First-principles data

DFT (r2SCAN) run on ZnInGaO₄ (IGZO) in R3m, Ga-site P (PGa), ordered host, defect in charge state +2 finished: on-site force constant of P (softest direction) = 17.8 eV/Å², on-site force constant of P (intermediate direction) = 50.9 eV/Å², on-site force constant of P (stiffest direction) = 50.9 eV/Å²